Task: estimate the DFT (r2SCAN) result for 3C-SiC(100) with a TaB overlayer.
Answer: interface energy 2.73 J/m2